Calculated properties

(100)-oriented In₄GaTe₄Se surface in Imm2, 8.5 Å film / DFT (PBEsol) / D(E) averaged from about 0.2 eV below to about 0.2 eV above EF: 0.441 states/eV per atom
(11-20)-oriented BaAg₂ surface in P6/mmm, 12.0 Å film / optB88-vdW / D(E) averaged from about 0.2 eV below to about 0.2 eV above EF: 0.379 states/eV per atom
(110)-oriented MgNb₂Rh₃ surface in P4/mmm, 6.2 Å film / BEEF-vdW / D(E) averaged from about 0.2 eV below to about 0.2 eV above EF: 0.896 states/eV per atom
(001)-oriented Mg₃WN₃ surface in Cmcm, 11.1 Å film / BLYP / D(E) averaged from about 0.2 eV below to about 0.2 eV above EF: 0.201 states/eV per atom
PtInF6 in C2/m, sheet, 1 layer / HSE06+D3(BJ) (remark: doubtful: the average over energy may be far from the value at the Fermi level itself, and can even change the other way) / D(E) averaged from about 0.2 eV below to about 0.2 eV above EF: 0.550 states/eV per atom
Hf₃Si₂ in P4/mbm / r²SCAN+SOC / D(E) averaged from about 0.2 eV below to about 0.2 eV above EF: 0.637 states/eV per atom
(001)-oriented TaVSi surface in Pnma, 7.8 Å film / DFT-LDA / D(E) averaged from about 0.2 eV below to about 0.2 eV above EF: 0.714 states/eV per atom
(11-20)-oriented Ta₄C₂N surface in R-3m, 7.8 Å film / BEEF-vdW / D(E) averaged from about 0.2 eV below to about 0.2 eV above EF: 0.596 states/eV per atom
(010)-oriented Y₃Cu₄Zn₂ surface in C2/m, 4.3 Å film / DFT (PBEsol) / D(E) averaged from about 0.2 eV below to about 0.2 eV above EF: 0.694 states/eV per atom
(001)-oriented Ti₃Nb₂ surface in I4/mmm, 14.5 Å film / r²SCAN+D3(BJ) / D(E) averaged from about 0.2 eV below to about 0.2 eV above EF: 1.657 states/eV per atom
Pd4Au5 in I4/mmm, (100) surface, 12.8 Å film / hybrid DFT (HSE06) (remark: doubtful) / D(E) averaged from about 0.2 eV below to about 0.2 eV above EF: 0.323 states/eV per atom
(100)-oriented Ti₂NiAl surface in I4/mmm, 4.1 Å film / DFT (r2SCAN) / D(E) averaged from about 0.2 eV below to about 0.2 eV above EF: 1.041 states/eV per atom